First-principles data

DD-PBE0 on HSE06 geometries predicts that Al on Si's site next to Au on Si's site in diamond cubic Si in Fd-3m (charge +1, spin 1/2, about Cs symmetry, nucleus: Si with 3 Si at 2.33 to 2.37 Å and 1 Au at 2.45 Å, 4.12 Å from the atom with the most spin, mean of 2 alike) has a spin density integrated over the atom's Voronoi cell of 0.065 electrons.